Crystal & Symmetry & Case & Functional & Remark & Defect formation energy E^f for a mid-gap Fermi level [eV] \\
\hline
Ag2HgGeS4 & Pc & Li on Hg's site, in the growth that favours it most & r²SCAN with HSE06 band edges & further charges may be stable & 0.06 \\
tetragonal Sr$_2$ZnSi$_2$O$_7$ & #113 & H$_{\mathrm{i}}$ center, in the growth that favours it most & r²SCAN with HSE06 band edges & - & 1.26 \\
cubic TiFeRuSi & #216 & Sb$_{\mathrm{Si}}$ center, in the growth that favours it most & r²SCAN with HSE06 band edges & - & 1.46 \\
CuAu-ordered CuAlS$_2$ & - & Al$_{\mathrm{Cu}}$ center, in the growth that favours it most & r²SCAN with HSE06 band edges & further charges may be stable & 2.05 \\
orthorhombic Cu$_3$SbSe$_3$ & #62 & Co$_{\mathrm{Cu}}$ center, site 4c at 0.21 0.25 0.05, in the growth that favours it most & r²SCAN with HSE06 band edges & - & 0.78 \\
orthorhombic P$_4$ON$_6$ & #58 & H$_{\mathrm{i}}$ center, in the growth that favours it most & r²SCAN with HSE06 band edges & - & 1.47 \\
tetragonal Y$_2$O$_2$Te & #139 & Y$_{\mathrm{i}}$ center, in the growth that favours it most & r²SCAN with HSE06 band edges & further charges may be stable & 4.21 \\
monoclinic Sr$_2$YTaO$_6$ & #14 & V$_{\mathrm{O}}$ center, site 4e at 0.18 0.02 0.27, in the growth that favours it most & r²SCAN with HSE06 band edges & further charges may be stable & -0.75 \\
InSiTe3 & C2/m & Br on Te's site, site 8j at 0.24 0.17 0.74, in the growth that favours it most & r²SCAN+rVV10 with HSE06 band edges & further charges may be stable & 0.20 \\
orthorhombic KCuZrS$_3$ & #63 & F$_{\mathrm{S}}$ center, site 8f at 0 0.38 0.55, in the growth that favours it most & r²SCAN with HSE06 band edges & further charges may be stable & 0.79 \\
orthorhombic Zn$_2$AlO$_2$N & #36 & Mg$_{\mathrm{Al}}$ center, in equilibrium with the phases into which the crystal would decompose & r²SCAN with HSE06 band edges & further charges may be stable & 2.26 \\
monoclinic GaVO$_4$ & #12 & v$_{\mathrm{V}}$ center, in the growth that favours it most & r²SCAN with HSE06 band edges & - & 5.77 \\